cesium bismuth oxide Cs₂Bi₂O₅ [P1, No. 1], -2.25% uniaxial strain along [100], other dimensions held | PBEsol | energy relative to the unstrained cell: 2.911 meV/atom | uniaxial stress, positive in tension: -1.846 GPa
In₃AlSb₃As [Cm, No. 8], -1.5% uniaxial strain along [100] | PBEsol | energy relative to the unstrained cell: 1.339 meV/atom | uniaxial stress, positive in tension: -0.916 GPa
Ga₅PAsSb₃ [R3m, No. 160], -1.6% biaxial strain in the (10-10) plane | r2SCAN | energy relative to the unstrained cell: 5.156 meV/atom | mean in-plane stress, positive in tension: -2.088 GPa
Ga₂PAs [P3m1, No. 156], +1% biaxial strain in the (0001) plane, other dimensions held | WC | energy relative to the unstrained cell: 2.511 meV/atom | mean in-plane stress, positive in tension: 1.875 GPa